Simulation summary

MnCoPtNi5 in Immm by PBEsol -> calculated density 11.04 g/cm3, mean NN distance 2.471 Å, lattice parameter along the a axis 7.097 Å, b 7.145 Å, unit-cell parameter c 7.148 Å, average Co-site bond length (12 nearest neighbors) 2.509 Å
LaYIn2O6 in P4/mmm by r2SCAN -> calculated density 6.598 g/cm3, mean NN distance 2.221 Å, lattice parameter along the a axis 4.115 Å, unit-cell parameter c 8.227 Å, average In-site bond length (6 nearest neighbors) 2.057 Å